Calculated properties

With DD-r²SCAN, we obtain for a W substitutional on Hf (W_Hf) in m-HfO2 (M_tot = 0 μ_B at q = +2, M_tot = 1 μ_B at q = +1) (remark: the host also self-traps holes; such values missed their lab check) an E_em for hole capture at q = +1 (vertical, if radiative) of 2.19 eV and a vertical optical transition energy for hole ionization at q = +2 of 4.11 eV.
Calculations on a K substitutional on Ga (K_Ga) in GaN (M_tot = 0 μ_B at q = +2, M_tot = 1 μ_B at q = +1) with HSE06 (remark: the spin is unsure; may be a broken-symmetry spin state; such energies were too low in their lab check) yield a vertical photoluminescence energy for electron capture at charge +2 of 2.35 eV and a vertical optical transition energy for hole ionization at q = +2 of 0.86 eV.
Calculations on interstitial Be (Be_i) in Si (N↑ − N↓ equivalent to 1 μB at q = +1 and 0 μB at q = 0, higher-lying local minimum at q = 0) with r²SCAN (remark: such energies were too low in their lab check) yield a vertical photoluminescence energy for electron capture at charge +1 of 0.09 eV, a vertical defect-to-conduction-band transition energy, initial charge 0 of 0.16 eV, an E_em for hole capture at q = 0 (vertical, if radiative) of 0.62 eV and a vertical optical transition energy for hole ionization at q = +1 of 0.69 eV.
Calculations on N on Si's site in β-Si3N4 (space group P63/m) (net spin 1 μB at charge 0 and 0 μB at charge -1, in a metastable form at charge -1) with HISS (remark: such values missed their lab check) yield a vertical photoluminescence energy for electron capture at charge 0 of 3.16 eV, a vertical defect-to-conduction-band transition energy, initial charge -1 of 4.64 eV, an E_em for hole capture at q = -1 (vertical, if radiative) of 1.99 eV and a vertical optical transition energy for hole ionization at q = 0 of 3.46 eV.
Calculations on a F substitutional on C next to a Si monovacancy (F_C–V_Si) in 4H-SiC (C_h–Si_k site pair, total magnetization 1 μ_B (q = 0) and 0 μ_B (q = -1)) with r²SCAN (remark: such energies were too low in their lab check) yield a vertical photoluminescence energy for electron capture at charge 0 of 0.58 eV, a vertical defect-to-conduction-band transition energy, initial charge -1 of 1.18 eV, an E_em for hole capture at q = -1 (vertical, if radiative) of 1.43 eV and a vertical optical transition energy for hole ionization at q = 0 of 2.03 eV.
Calculations on an Al monovacancy (V_Al) in α-Al2O3 (space group No. 167) (N↑ − N↓ equivalent to 2 μB at q = +1 and 3 μB at q = 0, higher-lying local minimum at q = 0) with HSE06 (remark: a lower electronic state was found; such energies were too low in their lab check) yield a vertical photoluminescence energy for electron capture at charge +1 of 2.23 eV and a vertical optical transition energy for hole ionization at q = +1 of 5.89 eV.